1. bare Co(0001) substrate, ordered monolayer of the phosphonic acid C11H25O4P (R-PO(OH)2 → RPO3H* + ½ H2, R = 11-hydroxyundecyl), molecules packed at 3.17 per nm², 1 to a cell: optB88-vdW on rev-vdW-DF2 geometries (remark: not checked against measurements; uncertain by about 0.2 μB) adsorption-induced change in the spin magnetic moment of the ferromagnetic slab 0.1 μB per molecule